Simulation summary

According to r2SCAN+U shifted to the HSE06 gap, AgCl<sub>3</sub>Mn [R-3] has a refractive index at long wavelengths of 1.89, an electronic permittivity of 3.56, a refractive index at 589 nm of 1.92, a birefringence at long wavelengths of 0.010, a birefringence at 589 nm of 0.010 and a Abbe number of 33.

According to r2SCAN meta-GGA, Ir<sub>4</sub>LaY [F-43m] has a colour CIELAB (L*) of 84, a colour CIELAB (a*) of 3, a colour CIELAB (b*) of 5 and a colour CIELAB (C*) of 5.

At the r2SCAN meta-GGA level, HP-AgErSn shows a colour CIELAB (L*) of 76, a colour CIELAB (a*) of -2, a colour CIELAB (b*) of -1 and a colour CIELAB (C*) of 3.

At the r2SCAN+U level, F<sub>6</sub>SrU [Fm-3m] shows an electron density of states mass of 23 m_e, an effective density of conduction states at 300 K of 2.9e+21 per cm³, a distance to the next conduction band of its spin of 0.00 eV, a distance to the conduction bottom of the other spin of 0.63 eV, a hole density of states mass of 23 m_e and an effective density of valence states at 300 K of 2.8e+21 per cm³.

At the r2SCAN meta-GGA level, CrMo<sub>5</sub>W<sub>6</sub> [P-1] shows a resistivity times mean free path along worst axis of 9.45 ×10⁻¹⁶ Ω m².

According to r2SCAN + SOC, CsHg2Br5 [P21/m] has a valence spin splitting of 0.00 meV, a valence spin splitting coefficient α of 0.00 eV Å, a conduction spin splitting of 0.00 meV and a conduction spin splitting coefficient α of 0.00 eV Å.

According to HSE06 hybrid DFT, Ba<sub>6</sub>Se<sub>5</sub>Te [C2/m] has a theoretical band gap of 2.65 eV.

According to r2SCAN+rVV10, At<sub>3</sub>CsRb<sub>2</sub> [P-3m1] has an electron mass (in the ab plane) of 0.30 m_e and an electron mass (along c) of 0.29 m_e.

At the r2SCAN+rVV10 level, SnTe [Cmcm] shows a states at the Fermi level per eV per atom of its element (Sn 5s) of 0.001, a states at the Fermi level per eV per atom of its element (Sn 5p) of 0.013, a states at the Fermi level per eV per atom of its element (Te 5s) of 0.001 and a states at the Fermi level per eV per atom of its element (Te 5p) of 0.002.

At the r2SCAN meta-GGA level, AlCo<sub>2</sub>Tb<sub>2</sub> [Immm] shows a mean spins with what they induce (Co) of 0.76 μB.

According to r2SCAN meta-GGA, Al<sub>2</sub>LaPdPt [P4/nmm] has a density of 8.38 g/cm³.

According to r2SCAN+rVV10, C5H4OS3 [P21/c] has a hole mass (at 4° from a) of 11 m_e, a hole mass (along b) of 24 m_e and a hole mass (at 4° from the normal to the ab plane) of 45 m_e.

According to r2SCAN+rVV10, La<sub>2</sub>NaPaS<sub>6</sub> [R3] has a theoretical least direct gap with spin-orbit coupling of 2.24 eV.

At the r2SCAN meta-GGA level, Mo<sub>4</sub>Ta [I4/mmm] shows a reflectance (450 nm) of 58 %, a reflectance (550 nm) of 59 %, a reflectance (633 nm) of 61 % and a reflectance (650 nm) of 62 %.

At the r2SCAN meta-GGA level, the 119Sn Mössbauer effect in Nb<sub>3</sub>Se<sub>6</sub>Sn [P6<sub>3</sub>22] shows an isomer shift against CaSnO3 or SnO2 (Sn) of 3.74 mm/s, a quadrupole splitting (Sn) of -0.01 mm/s, a field gradient Vzz (Sn) of 0.073 ×10²¹ V/m² and a field gradient's asymmetry (Sn) of 0.00.

According to r2SCAN meta-GGA, NiPd<sub>12</sub>Pt<sub>3</sub> [P4/mmm] has a states at Fermi level with spin-orbit coupling of 1.36 per eV per atom.